RPBE ΔSCF on r2SCAN+rVV10 geometries gives an S atom (in F3S; bonded to 3 F, and to Ru of the surface) of reacted SF6 (split into F3S (on Ru) and 3 × F (on Ru)) on clean Ru(0001) (at a coverage of 0.99/nm²) (remark: not checked against measurements; other products may be lower) a core-level S 2p3/2 binding-energy shift (relative to S bonded to 6 F in gaseous SF6, after adding the adsorbate-free surface's work function) of -7.70 eV.